First-principles data

When the reaction In-O + HBr → In-Br + H-O of one molecule with one In-O bond in amorphous In2O3 (at one 2.23 Å bond picked as typical, with the attacked In bonded to 6 O, and the leaving O to 4 In at angles of 101°, 103° and 114° to the bond, before the molecule comes) is calculated with r²SCAN+rVV10 (remark: a learned potential made the glass), the q_Bader(attacked In) is 1.95 e and the Bader charge on the leaving O atom is -1.26 e. We ran r²SCAN+rVV10 on the reaction In-O + NH3 → In-NH2 + H-O of one molecule with one In-O bond in amorphous InGaZnO₄ network (after reaction at a representative 2.19 Å In–O bond, attacked In with 6 O neighbours, leaving O with 4 In at 108°, 112°, 139° to the bond) (remark: a learned potential made the glass; other bonds change too; the attacked bond doesn't fully break) and found that its q_Bader(attacked In) is 1.96 e, its Bader charge on the leaving O atom is -1.28 e, its partial charge (Bader) on the molecule's N is -1.30 e and its partial charge (Bader) on the transferred H is 0.60 e.